## LaSc2AlN4 (space group Cmcm)
r2SCAN+rVV10 results
theoretical density: 5.14 g/cm3
cohesive energy E_c: 6.30 eV atom⁻¹